First-principles data

Task: estimate the r2SCAN+rVV10 result for tetragonal Er$_5$GaS$_4$ in I4/m, No. 87.
Answer: modulus of rigidity 62 GPa and E 152 GPa

Task: estimate the DD-RSH-CAM with spin-orbit coupling result for rhombohedral K$_2$Sn$_2$O$_3$.
Answer: calculated bandgap 2.2 eV

Task: estimate the r2SCAN result for monoclinic YTa$_3$N$_6$ in P2$_1$/m, No. 11.
Answer: ΔE$_f$ -1.3 eV per atom

Task: estimate the r2SCAN+U result for triclinic BaVO$_3$ in P1, No. 1.
Answer: ρ$_{calc}$ 6.02 g/cm³ and formation energy ΔE$_{cp}$ relative to the most competing phases 63 meV atom⁻¹